{"compound": "strontium copper germanide Sr3Cu2Ge3", "space_group": "Cmcm", "system": "(001) slab, slab thickness = 7.9 Å", "method": "HSE06 hybrid DFT", "calculated bandgap [eV]": 0.00}
{"compound": "Pd2Cu3Ga8 intermetallic", "space_group": "Cmmm", "system": "(010) slab, slab thickness = 12.3 Å", "method": "HSE06 hybrid DFT", "work function Φ [eV]": 4.41}